crystal  symmetry  case  method  remark  result
BaTa$_2$S$_6$  C2/m  +2% biaxial strain in the (100) plane, other dimensions held  HSE06  -  average distance from each atom to its closest neighbor 2.422 Å; shortest Ta–neighbor distance in the first coordination shell 2.262 Å; longest Ta bond length in the first coordination shell 2.691 Å
InAl$_5$N$_6$  P3m1  -1% biaxial strain in the (0001) plane  PET-MAD-S 1.6 (machine-learned potential)  -  strain energy 2.679 meV atom⁻¹; average in-plane stress (tensile positive) -3.998 GPa
Ti$_2$Si$_5$C$_7$  R3m  -  PBEsol  doubtful  reciprocal of the direction-averaged inverse hole effective mass 0.935 m_e
NbMoSnC  P-3m1  -  MS0  -  density of electronic states g(E) within roughly 0.2 eV on either side of the Fermi level 0.531 states/eV per atom
AlB4N5  I-4m2  -1.5% biaxial strain in the (100) plane  LDA  -  reciprocal of the direction-averaged inverse hole effective mass 0.964 m_e
CoPd$_5$  C2/m  -  PBEsol  -  crystallographic density D$_x$ 11.68 g/cc; average distance from each atom to its closest neighbor 2.682 Å; unit-cell parameter a 4.688 Å; cell parameter along the b axis 8.127 Å; c-axis lattice parameter 4.678 Å; angle between the a and c axes of the conventional cell 109.4 deg
CaLaFe$_4$Ge$_4$  P4/mmm  -  r2SCAN  -  density of electronic states g(E) within roughly 0.2 eV on either side of the Fermi level 0.699 states/eV per atom; spin polarization near the Fermi level -29.57 %; largest local spin magnetic moment μ$_{spin}$ 2.433 Bohr magnetons
Pt$_3$Ir$_2$Co$_5$  P3m1  +2.25% biaxial strain in the (0001) plane, other dimensions held  r2SCAN  doubtful  strain energy 23.24 meV atom⁻¹
La$_4$BiAs$_2$Te  P2/m  -  r2SCAN  -  density of electronic states g(E) within roughly 0.2 eV on either side of the Fermi level 0.328 states/eV per atom; shear modulus (VRH average) 36.17 GPa; polycrystalline Young's modulus (Hill) 90.81 GPa; ν (Hill average) 0.255; aggregate compressional wave velocity V$_P$ 4.068 km/s; shear sound speed (polycrystalline) 2.332 km/s
NaBi$_2$TaO$_6$  R3  R3 order with 50% unlike pairs  HSE06  -  relative energy taking the R3 atomic ordering with 100% unlike-species pairs as zero 30.88 meV atom⁻¹
Ni$_4$Cu$_3$  I4/mmm  +1.5% biaxial strain in the (001) plane, other dimensions held  HSE06  -  density of electronic states g(E) within roughly 0.2 eV on either side of the Fermi level 0.382 states/eV per atom; spin polarization near the Fermi level -47.10 %; largest local spin magnetic moment μ$_{spin}$ 0.964 Bohr magnetons
C$_5$H$_5$Cl$_3$Ti  P2$_1$/m  at 1 GPa  r²SCAN+D3(BJ)  -  reciprocal of the direction-averaged inverse hole effective mass 3.327 m_e
C$_2$H$_4$N$_2$NiO$_4$  P2$_1$/c  -  HSE06  not the ground state  calculated E$_{gap}$ 4.92 eV
double perovskite Cs$_2$NaSmCl$_6$  -  -  PBEsol  -  average volume per atom 31.0 Å3/atom
Zr$_2$CoNiBi$_2$  P-4m2  -  r2SCAN  -  enthalpy of formation -0.40 eV per atom
Hf$_4$Se$_7$Te  P3m1  -  N12  -  calculated E$_{gap}$ 0.00 eV